DFT results

C$_{15}$H$_{18}$BrNO$_4$S (P2$_1$); r²SCAN+rVV10; m$_e$* along b 2.4 m₀; effective electron mass in the c direction 4.6 m₀
NaPbInCl6 (P-31c); r²SCAN+rVV10; volume 27.0 Å³/atom
BaN (C2/m); r²SCAN+rVV10; imaginary part of the interband dielectric function at 3 eV 2.9; imaginary part of the interband dielectric function at 5 eV 2.2
NbI$_5$ (P$\bar{1}$); r²SCAN+rVV10; energy offset between the first and second valence bands 0.01 eV
(C4H10N2)(C6H6O2) (P-1); r²SCAN+rVV10; elastic tensor component C$_{45}$ -3.5 GPa; elastic tensor component C$_{46}$ -3.9 GPa; elastic tensor component C$_{56}$ 6.7 GPa
Pt$_5$Ga (Cmmm); DFT-r2SCAN; C$_{abs}$/V of a small sphere in water (400–700 nm) 12 μm²/μm³; C$_{abs}$/V of a small sphere in water (700–1350 nm) 3.4 μm²/μm³
Zr(SeO$_3$)$_2$ (P$\bar{3}$m1); r²SCAN+rVV10 shifted to the HSE06 gap; static refractive index n(0) 1.89; optical dielectric constant 3.58; refractive index at 589 nm 1.93; birefringence in the long-wavelength limit 0.211; refractive-index anisotropy at 589 nm 0.229; Abbe number V$_d$ 32
Li$_2$AuGe (F$\bar{4}$3m); DFT-r2SCAN; density of states at the Fermi level 0.25 per eV per atom
La$_4$Y$_3$ScTe$_8$ (R$\bar{3}$m); r²SCAN+rVV10; average QTAIM charge of La 1.43 e; average QTAIM charge of Y 1.67 e; average QTAIM charge of Sc 1.53 e; average QTAIM charge of Te -1.54 e
HfTi3P2 (I4mm); DFT-r2SCAN; shortest Ti–Ti bond length 2.56 Å; minimum titanium–phosphorus bond distance d$_{min}$ 2.59 Å; minimum hafnium–phosphorus bond distance d$_{min}$ 2.62 Å
C15H10N2S (P-1); r²SCAN+rVV10 shifted to the HSE06 gap; E$_{onset}$ (direct absorption, α = 1/μm) 3.57 eV; calculated blueshift of the absorption onset from the bandgap 0.18 eV; E$_{onset}$ (direct absorption, α = 10/μm) 3.67 eV; α$_{dir}$(589 nm) 0.00 per μm; maximum theoretical PV efficiency for a 0.5-micrometer-thick absorber (direct absorption only) 1.0 %
Sr$_2$La$_2$CuTi$_3$O$_{12}$ (P4/mmm); DFT-r2SCAN; elastic tensor component C$_{11}$ 306 GPa; elastic tensor component C$_{12}$ 82.2 GPa; elastic tensor component C$_{13}$ 85.3 GPa; elastic tensor component C$_{33}$ 155 GPa; elastic tensor component C$_{44}$ 48.9 GPa; elastic tensor component C$_{66}$ 99.2 GPa